revPBE predicts that calcite-type vanadium(III) borate (-1% biaxial strain in the (0001) plane) has a DOS within ~0.2 eV of EF of 0.405 states/eV per atom, a DOS spin polarization near EF of 100 % and a max. atomic spin moment ms of 1.868 μB. DFT-r2SCAN gives Be2CuZnAl2 (Pm, no. 6) a calculated VBM–CBM gap of 0.00 eV.